The (10-11) surface of VMo6 (R-3m) (7.5 Å film) was studied in DFT (PBEsol), where its work function equals 4.16 eV. Within BEEF-vdW, CaZnPtGe2 (I-4m2) is found to have a density of states within about 0.2 eV of the Fermi level of 0.336 states/eV per atom. Al5In2GaSb4As4 (P1, No. 1) was studied in DFT (PBEsol), where its formation energy equals -0.05 eV/atom. Sn4Te5 (P-3m1, No. 164) was studied in hybrid DFT (HSE06), where its density of states within about 0.4 eV of the Fermi level equals 0.400 states/eV per atom. The point defect Ta_Ca^{0} in calcium metatantalate (C2/m, No. 12) (36-atom simulation cell) was studied in hybrid DFT (HSE06), where its computed widest gap near the Fermi level equals 5.365 eV and its computed gap between filled and empty levels equals 0.000 eV. As measured, undoped CaTa2O6 (phase not stated) has a band gap of 4.0 eV. Within DFT (PBEsol), RhNiCu2 (R-3m, No. 166) is found to have a longitudinal speed of sound in a polycrystal of 5.668 km/s, a transverse speed of sound in a polycrystal of 2.917 km/s and an elastic Debye temperature of 427.1 K. Within DFT (r2SCAN), a (10-10) slab of ordered MgSe0.5Te0.5 (R-3m, No. 166) (film thickness 10.4 Å) is found to have a surface energy of 0.75 J/m2. An ultrathin sheet of BiSbSeTe2 was studied in hybrid DFT (HSE06) (remark: doubtful), where its ionization energy equals 5.50 eV. Within DFT-LDA, the (11-20) surface of CuO2Br (R-3m) (6.3 Å film) is found to have a density of states within about 0.2 eV of the Fermi level of 0.629 states/eV per atom and a largest spin moment on one atom of 0.001 μB. Within TM, PdNiTe (Pnma) is found to have a density of states within about 0.4 eV of the Fermi level of 0.520 states/eV per atom. Within DFT (r2SCAN), the point defect Li_Cu (site 1 of 2) in BaCu3O4 (Cmmm, No. 65) (with 8.33% lithium) is found to have a lattice constant a of 5.490 Å, a lattice constant b of 10.98 Å, a lattice constant c of 3.948 Å, a mean distance from the doped site to its 4 nearest neighbours of 1.992 Å and a change in volume per atom of -0.400 %. Within BEEF-vdW, the point defect Fe_Pd (site 1 of 2) in D022 TaPd3 (1 of 27 replaced) is found to have a density of states within about 0.4 eV of the Fermi level of 0.443 states/eV per atom, a spin polarisation near the Fermi level of -12.48 %, a net spin moment of the cell of 1.828 μB and a largest spin moment on one atom of 2.067 μB. Within hybrid DFT (HSE06), Ga6AlAs7 (Imm2, No. 44) is found to have a computed widest gap near the Fermi level of 1.484 eV and a computed gap between filled and empty levels of 1.484 eV. Within hybrid DFT (HSE06), a (001) slab of CaMn4Ge6 (I-42m, No. 121) (film thickness 13.1 Å) is found to have a density of states within about 0.2 eV of the Fermi level of 0.403 states/eV per atom, a spin polarisation near the Fermi level of -30.09 % and a largest spin moment on one atom of 3.481 μB. Within DFT (PBEsol), Co7Ge4 (P-6m2) is found to have a lattice constant a of 3.920 Å and a lattice constant c of 9.748 Å. Within hybrid DFT (HSE06), the point defect Li_Al (next to 1 C and 3 N) in Al8C3N4 (R-3m, No. 166) (1 of 24 replaced) is found to have a density of states within about 0.4 eV of the Fermi level of 0.102 states/eV per atom. La3TiBi5 (P63/mcm, No. 193) was studied in DFT (PBEsol), where its density of states within about 0.4 eV of the Fermi level equals 0.498 states/eV per atom. Sb substituting for Ge (3-fold site) in Hf2Ge3SiN8 (Cm) (1 in 6) was studied in BLYP, where its computed widest gap near the Fermi level equals 0.314 eV and its computed gap between filled and empty levels equals 0.000 eV. Ca2AlGaAs2O2 (Cm) was studied in hybrid DFT (HSE06), where its mean electron effective mass equals 0.29 m_e. Within hybrid DFT (HSE06), the (101) surface of Ta4FeRh (P4/mcc) (3.9 Å film) is found to have a computed band gap of 0.00 eV. Within r2SCAN+D3(BJ), the point defect Bi_Te (next to 1 Mo and 2 Nb) in NbMo3Se6Te2 (P1, No. 1) (1 of 4 replaced) (remark: doubtful: the average over energy may be far from the value at the Fermi level itself, and can even change the other way) is found to have a density of states within about 0.4 eV of the Fermi level of 0.211 states/eV per atom. A (11-20) slab of magnesium monoxide (P63mc, No. 186) (film thickness 8.1 Å) was studied in TM, where its computed smallest direct gap equals 2.889 eV. Measurements on bulk MgO (rocksalt, Fm-3m) find a band gap of 7.77 eV (300 K). Ca3PdZn8 (C2/m) was studied in optB88-vdW, where its computed band gap equals 0.00 eV. The point defect Sn_Si in LiSr2SiO4F (P21/m, No. 11) (1 of 4 replaced) was studied in hybrid DFT (HSE06), where its computed widest gap near the Fermi level equals 5.011 eV and its computed gap between filled and empty levels equals 5.011 eV.